First-principles data

Compound	Case	Theory	Remark	Result
CH3NCH2(ads) on CoAl(110) with Al/Co termination	-	detailed balance with unit sticking on r²SCAN+rVV10//rev-vdW-DF2	the same calculation in rev-vdW-DF2 missed its lab check on binding energies; the slab's lower magnetic state isn't used	log10(k_des/s⁻¹) at 200 °C -6.7; log10(k_des/s⁻¹) at 300 °C -2.4; log10(k_des/s⁻¹) at 400 °C 0.6
Ba⁺ + H⁻ ion-pair channel in gas-phase electron–BaH collisions	-	r²SCAN-D4//ωB97X-D3(BJ)	not checked against measurements	0 K thermochemical threshold energy 6.66 eV
interstitial O in a stack of amorphous HfO2 between TaN(001) electrodes with 4.8 more O per nm²	1.9 Å from the electrode's outer plane at interface 2, 8.0×10¹³ per cm²	r2SCAN meta-GGA	one site in one model; includes a wider rearrangement of the stack; not checked against measurements	E_f(EF,electrode) relative to molecular O2 -2.86 eV
B2 OsHf	r2SCAN structure	r²SCAN+SOC + Boltzmann transport with a constant mean free path	the same calculation in r2SCAN missed its lab check	ordinary Hall coefficient R0 in the weak-field limit at 295 K (negative for electron-like carriers) 6.25 ×10⁻¹⁰ m³/C
clean Mo(110)	C atom (bonded to 2 H and 2 C; one of 2 alike) of intact adsorbed Ru(EtCp)2, coverage 0.89 per nm²	PBEsol ΔSCF on r²SCAN+rVV10 geometries	not checked against measurements; partly dissociated, with a bond stretched by over 18%	core-level C 1s binding-energy shift (relative to C bonded to 2 H and 2 C in gaseous Ru(EtCp)2, after adding the adsorbate-free surface's work function) -0.27 eV
a free-standing (100) film of 6 cation layers cut from monoclinic (P21/c) HfO2	with 2 × (O replaced by 2 F) on each face per 27 Å² cell	HSE06 on r²SCAN+rVV10 geometries	this method missed its lab check; the k-mesh can miss a band edge	ionisation potential from the bulk valence band maximum averaged over the two faces 8.29 eV
Si3H8(ads) → SiH3SiHSiH3(ads) + H(ads) on tetragonal MoSi2(112) (Si termination, Si precoverage 16.9 nm⁻²)	1.24 nm² cell	RPBE//rev-vdW-DF2	the layer has a lower arrangement that the search missed; the surface itself rearranges; counts from the reactant's rearranged layer; it binds differently on the clean surface	difference in gas-referenced transition-state energy between the covered and clean surfaces (covered − clean) 0.26 eV
SiO2 on (001) silicon (model 3)	Si atom (bonded to 1 H at 1.50 Å and 4 O at 1.68 to 1.76 Å; bonded to the added H; 3.2 Å into the amorphous SiO2 from the interface) at interstitial H (charge -1; 4.5 Å into the amorphous SiO2 from the interface) in a stack	HSE06 ΔSCF	atoms' shifts narrowly missed their lab check; one small model of the interface; the frozen core made Si's shifts 12% too large in test molecules; includes this model's interface dipole	ΔEB(Si 2p) referenced to the mean EB inside the Si without the defect 1.70 eV
the Si adatom on Si-terminated B20 RhSi(111)	ideal cut, lowest-energy termination	DFT (PBEsol)	not checked against measurements; this ideal face wouldn't be stable in equilibrium	effective energy of formation at 300 °C with respect to the bulk stoichiometric crystal 0.93 eV
gas-phase dissociation ZnEt(SMe)⁺ → ZnEt + SMe⁺	-	ωB97M-V//ωB97X-D3(BJ)	not checked against measurements	ΔE_diss(0 K) 4.06 eV
tmm adsorbed on Cu(111)	tmm: trimethylenemethane	rev-vdW-DF2	-	net Bader charge of the adsorbate -0.41 e; change in work function due to adsorption of one adsorbate per 0.9 nm² -0.54 eV; highest harmonic vibrational frequency of the adsorbate 3077 cm^-1
a-SiO2 (4.1 OH/nm²)	reaction [C5H9O2]* + Ru(EtCp)2 → EtCp* + [C5H9O2]Ru(EtCp) (Ru(EtCp)2 = bis(ethylcyclopentadienyl)ruthenium) at a full inhibitor layer of pivalic acid (bound by tBuCOOH + OH* → C5H9O2* + H2O; 2.8 per nm²), less one molecule per cell,, 1.45 nm² cell	HSE06-D3(BJ)//r²SCAN+rVV10	not checked against measurements; from a constrained structure, not a true saddle; one patch of a glass that a learned potential made; the slab has a lower form	ΔE‡ relative to the separated reactants 4.40 eV; activation barrier from the adsorbed state 5.42 eV
wurtzite AlN co-doped with Mg (8.33% of cation sites) and Sn (8.33% of cation sites)	stress-free, one quasi-random Al40Mg4Sn4N48 cell, single domain	DFT (PBEsol)	the same calculation in r2SCAN+rVV10 missed its lab check	piezoelectric coefficient d33 7.5 pm/V; piezoelectric coefficient d31 -3.1 pm/V; piezoelectric coefficient d15 -3.9 pm/V; effective piezoelectric coefficient d33,f of a clamped film along c 5.43 pm/V
Au adatom on free-standing monolayer GeS (puckered)	-	rev-vdW-DF2	not checked against measurements	binding energy of the free neutral atom to the sheet (positive if bound) 1.66 eV
Si3N4 on the polar faces of GaN	N atom (bonded to 3 Ga at 1.84 to 1.85 Å; 0.9 Å into the GaN from the interface at the N face (000-1) of GaN) in a stack	HSE06 hybrid DFT	one small model of the interface	ground-state IAO charge of N -0.92 e
amorphous Si3N4 with 4.3×10¹⁴ cm⁻² NH2 and 4.3×10¹⁴ cm⁻² NH	reaction Mo(CO)6 → MoC6O6(NH2)* (in which the surface's Si-N bond parts, with what it took from the surface in brackets) at a full inhibitor layer of butyltrihydroxysilane (bound by Si(nBu)(OH)3 + NH2* → SiC4H11O3* + NH3; 3.4 per nm²), 1.16 nm² cell, gas at 10 Pa	transition-state theory on ωB97M-V//r²SCAN+rVV10	not checked against measurements; from a constrained structure, not a true saddle; its edge-sharing tetrahedra may be unusually reactive; one patch of a glass that a learned potential made; the final products' energy is unknown; the slab has a lower form; with estimated vibrations	log10 of the net turnover frequency in s⁻¹ at 150 °C, neglecting competing reactions -47.0; log10 of the net turnover frequency in s⁻¹ at 250 °C, neglecting competing reactions -38.1; log10 of the net turnover frequency in s⁻¹ at 350 °C, neglecting competing reactions -32.0
protolytic elimination of HBr from ScBr3 + HI to form ScBr2I in the gas phase	-	ωB97X-D3(BJ)	-	r_Sc–I (new bond in product 1) 2.61 angstrom; Mayer bond order between the newly bonded Sc and I atoms in the first product 1.19; Hirshfeld atomic charge of scandium in product 1 0.55 e; new H–Br bond length in the second product 1.42 angstrom; H-Br Mayer BO (bond formed, product 2) 0.99
the gas-phase dissociative electron attachment e⁻ + CuCl2 → CuCl⁻ + Cl	-	B2GP-PLYP-D3(BJ)//ωB97X-D3(BJ)	not checked against measurements; the double hybrid and the other functionals disagree	0 K thermochemical threshold energy 0.51 eV
wurtzite GaN alloyed with Y at 50% of the cation sites	stress-free, one quasi-random Ga24Y24N48 cell, lowest unconstrained path found for polarization reversal in 48 formula units	r²SCAN+rVV10	not checked against measurements	ferroelectric switching barrier 38.8 meV per formula unit
a single Cu adatom on Ru(0001) with Au in a quarter of its top layer	-	r²SCAN+rVV10	the slab's magnetism may be an artefact; the added element's arrangement is assumed	distance to the closest Ru atom at the energetically most favorable site 2.50 angstrom; vertical adatom height in the most favourable adsorption site, referenced to the clean surface's outermost atom 1.63 angstrom; atoms-in-molecules (AIM) charge at the lowest-energy site 0.12 e; adatom local spin magnetic moment, magnitude, by Hirshfeld analysis at the energetically most favourable site 0.00 μ_B
amorphous InGaZnO4 quenched at 270 K/ps	96 O atoms, defect-free, quenched sample 1	r2SCAN meta-GGA	not checked against measurements; a learned potential made the glass	SD over atoms of the O 1s chemical shift (initial state) 0.33 eV; minimum initial-state O 1s binding energy shift relative to the mean -0.66 eV; highest initial-state O 1s binding energy minus the mean for the same atoms 0.82 eV
a-C:H with 36 at.% H (modeled as C96H54)	one Cl2 molecule, at one cell's lowest site, centred 1.14 Å from the nearest atom of the undisturbed glass, closest contact Cl to H 2.44 Å	r²SCAN on r²SCAN+rVV10 geometries	not checked against measurements; the glass is a bond-switching model; for the intact gas, which may also react with the glass	solution energy (relative to the free gas, negative if bound) 2.14 eV
polar orthorhombic (Pca21) ZrO2 with Ti on 12.5% of the cation sites	(111) film at +2% biaxial strain, one quasi-random Zr28Ti4O64 cell, single domain, axis 1 the long one and 3 along the polarization as counted from fluorite	r²SCAN+rVV10	not checked against measurements; the polar phase is strongly distorted	elastic constant C11 208 GPa; elastic constant C22 350 GPa; elastic constant C33 351 GPa; elastic constant C23 107 GPa; elastic constant C13 43 GPa; elastic constant C12 72 GPa
amorphous indium zinc oxide (1:1 In:Zn) with one O replaced by N	at an O site originally bonded to In at 2.08 Å, In at 2.12 Å, In at 2.15 Å, Fermi level at the conduction band minimum, against ½N2 and ½O2	HSE06 (relaxed in HSE06)	a learned potential made the glass; not checked against measurements, and a related check on crystals missed; one site in one model; may include the glass's own relaxation	formation energy of the defect in the 0 charge state 4.46 eV; formation energy of the defect in the -1 charge state 4.10 eV